Simulation summary

formula, space group, system, functional, remark, effective mass of electrons [mₑ]
Al2 Mg2 Se3 Te2, P-3m1, -, PBEsol+D3, -, 0.32
Cd2ZnSe2Te, I-4m2, -, LDA, -, 0.05
Al4 N1 P3, P-43m, -, WC, -, 0.21
ScInN2, P3m1, -, WC, -, 0.19
Cs4Cu3AgPo4, I-42m, -, r2SCAN, -, 0.21
Au2 Cs1 Rb1 Se4 Te2, C2, -, r2SCAN, -, 0.42
As1 Bi1 O1 S2, Ima2, -, rev-vdW-DF2, -, 0.31
Al3 As1 P2, C222, -, PBEsol+D3, -, 0.29
Ag3 K3 Sb2, R-3m, -, rev-vdW-DF2, -, 0.25
SrCaZnTe3, Cmcm, -, HISS, -, 0.33
Au4 K4 S3 Se1, Pm, -, PBEsol, -, 0.39
BaZn2P2, P-3m1, on the lattice of SrZn2P2, PBEsol, doubtful, 0.32
Pb4GeTe5, I4/mmm, -, r2SCAN, -, 1.07
Nb1 O4 Y1, I4_1/amd, -, PBEsol, -, 0.99
Al1 Ca1 Ga1 Se4, Cmcm, -, PBEsol, doubtful, 0.46
Ba1 Cd1 P2 Sr1, Cmc2_1, -, mBEEF, doubtful, 0.27